First-principles data

DFT-HSE06 gives monoclinic BeCdSn$_2$Sb$_3$As (space group No. 8) a formation energy of -0.1 eV per atom.

revTPSS predicts that W3Cr (space group Fm-3m) has a density of states within about 0.2 eV of the Fermi level of 0.515 states/eV per atom.